Computed values

Task: estimate the DFT-PBE result for monoclinic GaAlS3 in No. 12.
Answer: mean atomic volume 19.5 Å³/atom

Task: estimate the DFT-PBE result for trigonal Ca2Mg2CdCuS6 in No. 157.
Answer: mean atomic volume 22.1 Å³/atom

Q: What does DFT-PBE give for the (100) surface of Ga2Al3P3As2 in Imm2 (5.9 Å film)?
A: The surface energy is 0.80 J m⁻².

Task: estimate the DFT-PBE result for neutral H in an interstitial position in monoclinic Si7Ge6Sn in No. 8 (42-atom cell).
Answer: maximum change in position of a host atom 0.534 angstrom